At the rev-vdW-DF2 level, Al(CH3)2Cl adsorbed on Al/Sc-terminated Al3Sc(111) precovered with 2.5 (MeCp) per nm² (slab cell with a surface area of 2.03 nm²) (remark: the surface itself rearranges; the layer rearranges into a higher form than its reference, and a lower one may exist; may include a further rebuilding of the surface) shows a net Bader charge of the adsorbate of -0.50 e, an adsorption-induced work function shift Δφ of 0.15 eV and a highest harmonic wavenumber of the adsorbate of 3035 1/cm.